DFT results

Crystal & Case & Method & Remark & Common logarithm of the net per-site reaction rate in s⁻¹ at 150 °C, competition from other reactions ignored & Common logarithm of the net per-site reaction rate in s⁻¹ at 250 °C, competition from other reactions ignored & Common logarithm of the net per-site reaction rate in s⁻¹ at 350 °C, competition from other reactions ignored & Common logarithm of the net per-site reaction rate in s⁻¹ at 450 °C, competition from other reactions ignored \\
\hline
methylated amorphous SiO2 (a model of SiOCH), with 2.8 Si-CH3 and 1.4 OH per nm² & reaction OH* + Hhfac → hfac* + H2O (Hhfac = hexafluoroacetylacetone (enol)), 1.45 nm² cell, gas at 10 Pa & transition-state theory on ωB97M-V//r2SCAN+rVV10 & r2SCAN+rVV10 missed its lab check on sticking probabilities; one patch of a glass that a learned potential made; the slab may have a lower form & -4.9 & -4.3 & -3.8 & -3.5 \\